First-principles data

Formula  Space group  Case  Method  Result
YInV2O8  I-4, #82  neutral O vacancy (3-fold site), periodic cell with 24 atoms  r²SCAN  average nearest-neighbor outward relaxation at the defect site 0.021 Å; maximum change in position of a host atom 0.460 Å
Al3Zn  P6_3/mmc, #194  -  SevenNet-0 (machine-learned potential)  cell volume per atom 16.3 A^3/atom